Mg3Ag2Y2 (No. 12) by PBEsol → calculated energy band gap 0.00 eV
In4Cu (No. 125), (001)-oriented surface, film 5.8 angstroms in thickness by HSEsol → calculated energy band gap 0.00 eV
Mg2Ag2BiSb (Imma) by MACE-MPA-0 (machine-learned potential) → bulk modulus 49 GPa
SnAuLaCa (No. 216), Pb_Sn, substitution level 1/8 by r²SCAN+rVV10 → substitutional energy 0.17 eV
L12 TiPd3 (Pm-3m), Co substituting for Pd, 1 in 24 by HSE06 (remark: doubtful: it includes the strain energy of another functional's geometry) → substitutional energy 1.45 eV
AlPtFeHf (No. 216), (110)-oriented surface, film 8.7 angstroms in thickness by PBEsol → electronic density of states near the Fermi level (within about 0.2 eV) 0.750 states/eV per atom, spin polarisation of the electronic states near the Fermi level -13.50 %, highest spin moment of any atom 1.619 μB
Mn6HfGe6 (No. 191), Mn_Ge⁰ (site 1 of 3), 39-atom cell, chemical potentials of the pure elements by r²SCAN → E_form 1.42 eV
ordered SrSe0.8Te0.2 (No. 87), (001)-oriented surface, film 12.6 angstroms in thickness by LDA → electron affinity (EA) 2.76 eV
PuSb (No. 225), (001)-oriented surface, film 15.4 angstroms in thickness by PBEsol+SOC → work function Φ 3.96 eV
ZnAgAu2 (No. 123) by PET-MAD-S 1.6 (machine-learned potential) → bulk modulus 106 GPa
Si7CGe6 (No. 146), Ga_Si (site 3 of 3), substitution level 1/14 by LDA → substitutional energy 0.52 eV
In4Pd2YLa (No. 38), (010)-oriented surface, film 9.1 angstroms in thickness by PBEsol → E_surf 1.15 J m⁻²
Al8Ge (No. 139), Zn_Al (next to 11 Al and 1 Ge), substitution level 1/24 by SCAN → electronic density of states near the Fermi level (within about 0.4 eV) 0.418 states/eV per atom
SnAsSe3 (No. 160), two-dimensional crystal, 2L by r²SCAN → work function Φ 5.12 eV
wurtz-stannite HgCu2SiS4, Ge_Hg, substitution level 1/4 by r²SCAN+D3(BJ)-ATM+SOC (remark: doubtful: it includes the strain energy of another functional's geometry) → substitutional energy 0.71 eV
VSe (No. 62) by SCAN → electronic density of states near the Fermi level (within about 0.4 eV) 0.758 states/eV per atom